Simulation summary

formula & symmetry & method & result \\
\hline
Y$_{5}$MgIn$_{6}$ & Immm & r2SCAN meta-GGA & minimum yttrium–indium bond distance d$_{min}$ 3.16 Å; minimum magnesium–indium bond distance d$_{min}$ 3.27 Å \\
YNiGa & P63/mmc & r2SCAN meta-GGA & minimum nickel–gallium bond distance d$_{min}$ 2.44 Å; minimum yttrium–nickel bond distance d$_{min}$ 3.03 Å \\
CaAl$_{3}$AmO$_{7}$ & P2$_{1}$ & r2SCAN meta-GGA & minimum aluminum–oxygen bond distance d$_{min}$ 1.74 Å; minimum americium–oxygen bond distance d$_{min}$ 2.37 Å; minimum calcium–oxygen bond distance d$_{min}$ 2.38 Å \\
Pd$_{2}$Se$_{3}$ & C2/m & r2SCAN meta-GGA & minimum palladium–selenium bond distance d$_{min}$ 2.48 Å \\
Eu(SCN)$_{2}$ & C2/c & r2SCAN meta-GGA & minimum carbon–nitrogen bond distance d$_{min}$ 1.18 Å; minimum carbon–sulfur bond distance d$_{min}$ 1.62 Å; minimum europium–nitrogen bond distance d$_{min}$ 2.63 Å \\
YMg$_{2}$Au$_{3}$ & P-3m1 & r2SCAN meta-GGA & minimum magnesium–gold bond distance d$_{min}$ 2.74 Å; minimum yttrium–gold bond distance d$_{min}$ 2.96 Å \\
C$_{6}$H$_{2}$Cl$_{3}$NO$_{2}$ & P-1 & r2SCAN+rVV10 & minimum carbon–hydrogen bond distance d$_{min}$ 1.08 Å; minimum oxygen–nitrogen bond distance d$_{min}$ 1.22 Å; closest C–C contact distance 1.38 Å; minimum carbon–chlorine bond distance d$_{min}$ 1.70 Å \\
Zr3RhCu2 & P4/mmm & r2SCAN meta-GGA & minimum zirconium–copper bond distance d$_{min}$ 2.80 Å; minimum zirconium–rhodium bond distance d$_{min}$ 2.83 Å \\
Zr$_{2}$AgGa$_{2}$ & P4/mbm & r2SCAN meta-GGA & closest Ga–Ga contact distance 2.52 Å; minimum silver–gallium bond distance d$_{min}$ 2.61 Å; minimum zirconium–gallium bond distance d$_{min}$ 2.80 Å \\
Sn$_{3}$Bi$_{2}$Sb$_{6}$ & R-3m & r2SCAN+rVV10 & closest Sb–Sb contact distance 2.95 Å; minimum tin–antimony bond distance d$_{min}$ 2.97 Å; closest Bi–Bi contact distance 3.05 Å \\
ordered LaIr$_{2}$Sb$_{0.5}$As$_{1.5}$ & P-4m2 & r2SCAN meta-GGA & minimum iridium–arsenic bond distance d$_{min}$ 2.43 Å; minimum iridium–antimony bond distance d$_{min}$ 2.57 Å; minimum lanthanum–arsenic bond distance d$_{min}$ 3.25 Å \\
Fr$_{2}$KEuBr$_{6}$ & Fm-3m & r2SCAN+rVV10 & minimum europium–bromine bond distance d$_{min}$ 2.82 Å; minimum potassium–bromine bond distance d$_{min}$ 3.06 Å; minimum francium–bromine bond distance d$_{min}$ 4.16 Å \\
Ca$_{3}$AtO$_{6}$ & R-3 & r2SCAN meta-GGA & minimum astatine–oxygen bond distance d$_{min}$ 2.09 Å; minimum calcium–oxygen bond distance d$_{min}$ 2.30 Å \\
ordered LaZn$_{2}$Ge$_{1.5}$Si$_{0.5}$ & P-4m2 & r2SCAN meta-GGA & minimum zinc–germanium bond distance d$_{min}$ 2.45 Å; minimum zinc–silicon bond distance d$_{min}$ 2.52 Å; minimum lanthanum–germanium bond distance d$_{min}$ 3.29 Å \\
MnAuTe4 & C2/m & r2SCAN+rVV10 & minimum gold–tellurium bond distance d$_{min}$ 2.67 Å; minimum manganese–tellurium bond distance d$_{min}$ 2.75 Å \\
SrNiPt$_{2}$Ga$_{4}$ & R-3m & r2SCAN meta-GGA & minimum nickel–gallium bond distance d$_{min}$ 2.55 Å; minimum platinum–gallium bond distance d$_{min}$ 2.57 Å; minimum strontium–gallium bond distance d$_{min}$ 3.21 Å \\
C$_{18}$H$_{32}$Cl$_{2}$CoN$_{12}$O$_{4}$ & P-1 & r2SCAN+rVV10 & minimum oxygen–hydrogen bond distance d$_{min}$ 0.97 Å; minimum nitrogen–hydrogen bond distance d$_{min}$ 1.02 Å; minimum carbon–hydrogen bond distance d$_{min}$ 1.08 Å; minimum carbon–nitrogen bond distance d$_{min}$ 1.32 Å; minimum hydrogen–chlorine bond distance d$_{min}$ 2.11 Å; minimum cobalt–nitrogen bond distance d$_{min}$ 2.13 Å \\
BaCa5As4 & C2/m & r2SCAN+rVV10 & minimum calcium–arsenic bond distance d$_{min}$ 2.83 Å; minimum barium–arsenic bond distance d$_{min}$ 3.24 Å \\
Pd$_{5}$AuP$_{2}$ & Immm & r2SCAN meta-GGA & minimum palladium–phosphorus bond distance d$_{min}$ 2.31 Å; minimum palladium–gold bond distance d$_{min}$ 2.89 Å \\
TaRh$_{2}$Zn & I4/mmm & r2SCAN meta-GGA & minimum rhodium–zinc bond distance d$_{min}$ 2.68 Å; minimum tantalum–rhodium bond distance d$_{min}$ 2.68 Å \\
MoCrB & Pmma & r2SCAN meta-GGA & closest B–B contact distance 1.93 Å; minimum chromium–boron bond distance d$_{min}$ 2.14 Å; minimum molybdenum–boron bond distance d$_{min}$ 2.34 Å \\
C$_{18}$H$_{48}$Si$_{4}$Sn & R3 & r2SCAN+rVV10 & minimum carbon–hydrogen bond distance d$_{min}$ 1.09 Å; minimum silicon–carbon bond distance d$_{min}$ 1.88 Å; minimum tin–silicon bond distance d$_{min}$ 2.58 Å \\
Mo$_{12}$PtSi$_{3}$ & Pmmm & r2SCAN meta-GGA & closest Mo–Mo contact distance 2.39 Å; minimum molybdenum–silicon bond distance d$_{min}$ 2.72 Å; minimum molybdenum–platinum bond distance d$_{min}$ 2.76 Å \\
Y$_{4}$SbTe$_{7}$ & P-4m2 & r2SCAN+rVV10 & minimum antimony–tellurium bond distance d$_{min}$ 3.10 Å; closest Te–Te contact distance 3.10 Å; minimum yttrium–tellurium bond distance d$_{min}$ 3.17 Å \\